{"compound": "KGdOF2", "space_group": "Pnma", "method": "an estimate of Ce³⁺'s light (r2SCAN+U ΔSCF and a learned potential's force constants)", "estimated Stokes shift of Ce³⁺ [eV]": 0.46, "estimated width of each of Ce³⁺'s two emission bands at 300 K [meV]": 291}
{"compound": "Ni6GaGe2Sb", "space_group": "P3m1", "method": "RPBE", "remark": "+0.93 eV on another face", "adsorption energy of H less that of Cl by RPBE [eV]": 0.32}
{"compound": "WO3", "space_group": "Pbcm", "observed": "WO3 (P21/c): formation enthalpy = -843.4 kJ/mol", "method": "DFT-HSE06", "formation energy [eV per atom]": -2.1}
{"compound": "Li2W5S12", "space_group": "P2", "system": "(012) surface", "method": "r2SCAN+rVV10", "remark": "may be polar", "surface energy [J/m²]": 0.7}
{"compound": "ScV2O4", "space_group": "Fd-3m", "method": "r2SCAN, with faces that a learned potential relaxed and DFT didn't", "formation energy of a 5 nm particle, from slabs that a learned potential relaxed and DFT didn't [eV per atom]": -2.819}
{"compound": "BaMgGa", "space_group": "P4/nmm", "system": "(001) face", "method": "DFT-r2SCAN", "work function [eV]": 2.0}
{"compound": "La2Ni2Ga", "space_group": "Immm", "method": "DFT-r2SCAN", "volume [Å³ per atom]": 20}
{"compound": "Pd7Se4", "space_group": "P2_12_12", "system": "(101) face", "method": "DFT-r2SCAN", "remark": "perhaps lowered by a distortion", "surface energy [J/m²]": 0.9}
{"compound": "Rb2Ag2Cu2TiWS8", "space_group": "Pma2", "method": "DFT-r2SCAN", "remark": "the magnetic order is undecided", "largest atomic moment [μB]": 0.16, "magnetisation [T]": 0.01, "size of the spin polarisation at Fermi level [%]": 26, "lead of parallel spins over the best other order [meV per magnetic atom]": 0.0}
{"compound": "CaLaGe3", "space_group": "Fmmm", "system": "(101) surface", "method": "DFT-r2SCAN", "work function [eV]": 3.4}
{"compound": "MgB12H12", "space_group": "R-3", "method": "DFT-r2SCAN", "shear modulus [GPa]": 8, "Young's modulus [GPa]": 21}
{"compound": "(CO2)(TeF6)", "space_group": "P-1", "system": "(115) face", "method": "r2SCAN+rVV10", "surface energy [J/m²]": 0.1}
{"compound": "MnV2O3", "space_group": "Cmcm", "method": "DFT-HSE06", "calculated least direct gap [eV]": 2.84}
{"compound": "Y3BiO6", "space_group": "Ia-3", "method": "DFT-HSE06", "formation energy [eV per atom]": -3.0}
{"compound": "Ba2RuO3", "space_group": "Immm", "system": "neutral missing oxygen atom, in the oxygen-rich limit", "method": "DFT-r2SCAN", "formation energy [eV]": 4.4}
{"compound": "Ti3Si", "space_group": "P6_3/mmc", "system": "(30-31) face", "method": "DFT-r2SCAN", "surface energy [J/m²]": 2.1}
{"compound": "AgAlO2", "space_group": "P6_3/mmc", "system": "start: HSE06", "method": "G₀W₀@HSE06", "least direct gap by G0W0 from HSE06 [eV]": 4.44, "excess of the least direct gap over the band gap by G0W0 from HSE06 [eV]": 1.08}
{"compound": "Ca3N2", "space_group": "C2/m", "observed": "Ca3N2 (cubic, Ia-3): density = 2.63 g/cm³ (X-ray)", "method": "DFT-r2SCAN", "density [g/cm³]": 2.88, "energy above competing phases [meV/atom]": 39, "cohesive energy [eV/atom]": 4.08}
{"compound": "BaZnO2", "space_group": "Cmcm", "system": "(130) face", "method": "DFT-r2SCAN", "adsorption energy of whole H2 in r2SCAN [eV]": -0.17}
{"compound": "NbCu2Au15In2", "space_group": "Pm", "method": "DFT-HSE06", "volume [Å³ per atom]": 17}
{"compound": "PtAg2S", "space_group": "Cmcm", "system": "(110) face, slab: large", "method": "DFT-r2SCAN", "adsorption energy of O by r2SCAN [eV]": 1.71, "adsorption energy of OOH by r2SCAN [eV]": 3.56, "adsorption energy of O less that of OOH by r2SCAN [eV]": -1.84}
{"compound": "chrysoberyl-type BeCr2O4", "method": "r2SCAN+U", "calculated least direct gap [eV]": 3.04}
{"compound": "Sr2Ca3V3O13", "space_group": "P-1", "method": "r2SCAN+U", "volume [Å³ per atom]": 14}
{"compound": "K4Na14Ba9O18", "space_group": "P4mm", "system": "(100) face", "method": "r2SCAN+rVV10", "remark": "a learned potential puts a cut that couldn't be used 0.38 J/m² lower", "semilocal electron affinity [eV]": 0.70, "semilocal ionisation energy [eV]": 2.84}